Simulation summary

crystal & space group & system & functional & remark & mean electron mass [electron masses] & expt. \\
\hline
KO$_3$Br & R3m, #160 & - & r²SCAN & - & 0.66 & - \\
rhombohedral Al$_4$C$_3$ & - & under 15 GPa & r²SCAN & - & 0.34 & - \\
2H-GaAgO$_2$ & - & - & LDA & - & 0.34 & - \\
GaSc$_2$Cu$_3$O$_6$ & C2/m, #12 & - & PBEsol & doubtful & 0.68 & - \\
AlB$_2$N$_2$P & P3m1, #156 & - & LAK & - & 0.42 & - \\
cubic CdS & F$\bar{4}$3m, #216 & +2.4% biaxial strain in (001), no Poisson relaxation & WC & - & 0.10 & unstrained CdS (wurtzite, P63mc): electron mass = 0.208 m_e \\
Al2PAs & P3m1 & +2.4% biaxial strain in the (11-20) plane & r²SCAN & - & 0.33 & - \\
rutile SnO$_2$ & P4$_2$/mnm, #136 & under 8 GPa & revPBE+D3 & - & 0.16 & SnO2 (P42/mnm) at ambient pressure: electron mass = 0.3 m_e (density-of-states) \\
W$_2$PbBaO$_8$ & I$\bar{4}$, #82 & - & LDA & - & 1.05 & - \\
cubic BaF2 & Fm-3m & +3% uniaxial strain along [110] & MS2 & - & 0.50 & - \\
B$_4$P$_3$N & Cm, #8 & - & PBEsol & doubtful: the gap is so narrow that the bands may be inverted & 0.55 & - \\
hexagonal La$_2$O$_2$S & - & - & PBEsol & - & 0.93 & - \\
Al$_4$P$_3$N & P$\bar{4}$3m, #215 & - & PBEsol & - & 0.22 & - \\
c-BAs & - & under biaxial strain of +3% in the (001) plane & PBEsol & - & 0.30 & - \\
fluorite CdF2 & Fm-3m & +2.4% biaxial strain in the (001) plane & WC & - & 0.37 & unstrained CdF2 (Fm-3m): electron mass = 0.4 m_e \\
w-BN & P6$_3$mc, #186 & under 10 GPa & GFN1-xTB (tight binding) & - & 1.04 & - \\
BeTe & F-43m & +2% uniaxial strain along [111], other dimensions held & RPBE+D3 & - & 0.29 & - \\
BAlN$_2$ & R$\bar{3}$m, #166 & - & r²SCAN & - & 0.42 & - \\
BiRbS$_2$ & R$\bar{3}$m, #166 & - & LDA & - & 0.22 & - \\
Al$_2$GaN$_3$ & I4/mmm, #139 & under biaxial strain of -0.75% in the (100) plane & LDA & - & 0.47 & - \\
wurtzite CdSe & - & - & LDA & - & 0.04 & electron mass = 0.13 m_e (mean value) \\
VLuS$_4$ & I4$_1$/amd, #141 & - & r²SCAN & - & 0.60 & - \\
YLaO$_3$ & P3m1, #156 & under 6 GPa & WC & - & 1.00 & - \\
ordered Sc$_{0.75}$Al$_{0.25}$N & I4/mmm, #139 & under biaxial strain of -1% in the (001) plane & PBEsol & doubtful: the gap is so narrow that the bands may be inverted & 0.19 & - \\